Calculated properties

Bi2SnCd [Fm-3m] by r2SCAN+rVV10 → mean atomic volume 28.0 Å³/atom